- rearranged NH2/NH-functionalized a-Si3N4 surface, one impact of a neutral 15 eV Ar atom, incident along the normal, aimed at a point 0.1 Å from the highest Si atom, on a line that passes 0.60 Å from H 0.7 Å above the top and 0.66 Å from N at the top, slab at 0 K: r²SCAN molecular dynamics (remark: not checked against measurements; one trajectory, not a mean; a learned potential made the glass) exit angle of the reflected Ar (from the normal) 38 degrees, scattering angle of the reflected Ar (from its incident direction) 142 degrees